DFT results

HSE gives GaCaSrSbO6 (I-4) (remark: doubtful: it includes the strain energy of another functional's geometry) an energy of mixing from Sr2GaSbO6 and Ca2GaSbO6 in the I4/m structure of 4.596 meV/atom.